First-principles data

compound; space group; system; theory; remark; result
Al6Si5; R-3c; at 5 GPa; GGA-PBEsol; -; volume 18.0 Å³/atom
Fe5Co2Pt; No. 119; -; GGA-PBEsol; doubtful: the cells may differ in a second way, such as a distortion that only some of them made, so their differences needn't come from the stated change; "mass per unit volume 10.55 g cm⁻³; mean distance between the platinum site and the 12 closest atoms 2.626 Å"
Cu2Ti3O8; C2/m; -; HSE06 hybrid DFT; -; total magnetic moment per atom 0.15 Bohr magnetons per atom
TiMo2S6; No. 8; +2% biaxial strain in the (100) plane; MS-PBEl; -; near-Fermi-level density of states (DOS, window half-width ≈ 0.2 eV) 0.256 states/eV per atom
Ba2Au4Sn2SeS5Te2; No. 1; on the lattice of Ba2Ag4Sn2SeS5Te2; HSE06 hybrid DFT; -; computed E_gap 0.91 eV
Au2SnSb; P4/mmm; +1.6% uniaxial strain along [110], other dimensions held; HSE06 hybrid DFT; -; computed E_gap 0.00 eV
Nb2GaC; No. 160; -; r2SCAN meta-GGA; -; "near-Fermi-level density of states (DOS, window half-width ≈ 0.2 eV) 0.379 states/eV per atom; mean Fermi speed 5.024 10⁵ m/s; G_VRH 115.7 GPa; Young's modulus (Voigt–Reuss–Hill average) 288.7 GPa; elastic stiffness constant C11 337.6 GPa; elastic stiffness constant C12 99.17 GPa"
BaSrTi2O6; No. 99; -; r2SCAN meta-GGA; -; volume 12.4 Å³/atom